Simulation summary

## Fm-3m KCl(100) covered by P4_132 Ta3Al2C(100)
r2SCAN+rVV10 results
closest atomic contact across the interface: 2.60 angstrom
interfacial dipole: 2.27 eV

## Pnma P2O5(100) covered by C2/m CuAl(11-2)
r2SCAN+rVV10 results
closest atomic contact across the interface: 2.08 angstrom
interfacial dipole: 0.552 eV

## R-3m NaTlO2(10-14) covered by P-6m2 NbN(10-10)
r2SCAN+rVV10 results
closest atomic contact across the interface: 1.85 angstrom
interfacial dipole: 1.69 eV

## Pnma TlF3(010) covered by Pmmn Ag3Sn(001)
r2SCAN+rVV10 results
closest atomic contact across the interface: 1.99 angstrom
interfacial dipole: -2.54 eV

## P6_3mc CdSe(10-10) covered by I4/mmm La2BiO2(101)
r2SCAN+rVV10 results
closest atomic contact across the interface: 2.26 angstrom
interfacial dipole: -2.64 eV

## R-3c Al2O3(0001) covered by P6_3/mmc C(0001)
r2SCAN+rVV10 results
closest atomic contact across the interface: 2.84 angstrom
interfacial dipole: -0.858 eV

## I4/mmm SnF4(001) covered by I4_1/amd MoB(001)
r2SCAN+rVV10 results
closest atomic contact across the interface: 1.37 angstrom
interfacial dipole: -2.34 eV

## Fm-3m CdF2(111) covered by Fm-3m Ni(111)
r2SCAN+rVV10 results
closest atomic contact across the interface: 2.08 angstrom
interfacial dipole: -0.152 eV

## Fm-3m Cu(100) on Cmc21 Si2N2O(110)
r2SCAN+rVV10 results
closest atomic contact across the interface: 2.02 angstrom
interfacial dipole: -0.563 eV

## P-3m1 CaZn2P2(0001) covered by Fd-3m TiW(111) [bcc (111)]
r2SCAN+rVV10 results
closest atomic contact across the interface: 2.44 angstrom
interfacial dipole: -0.905 eV

## P63/mmc Zn(0001) on F-43m BeS(110), fit 3
r2SCAN+rVV10 results
closest atomic contact across the interface: 2.91 angstrom
interfacial dipole: 0.180 eV

## Pnma Cr3C2(100) on Pnma SrHfO3(010)
r2SCAN+rVV10 results
closest atomic contact across the interface: 1.93 angstrom
interfacial dipole: 1.33 eV

## Fm-3m BaO(100) on Cmc21 SrBi2Ta2O9(100)
r2SCAN+rVV10 results
closest atomic contact across the interface: 2.18 angstrom
interfacial dipole: -3.49 eV

## P63/mmc Ti(0001) on P-4m2 CdZnTe2(100) [zincblende (110)]
r2SCAN+rVV10 results
closest atomic contact across the interface: 2.61 angstrom
interfacial dipole: -0.0725 eV

## I-42d SiO2(101) covered by R-3c AlF3(10-11), coincidence cell 3
r2SCAN+rVV10 results
closest atomic contact across the interface: 1.64 angstrom

## R-3c InF3(01-12) covered by Fm-3m Ag(111), coincidence cell 2
r2SCAN+rVV10 results
closest atomic contact across the interface: 2.31 angstrom
interfacial dipole: -2.88 eV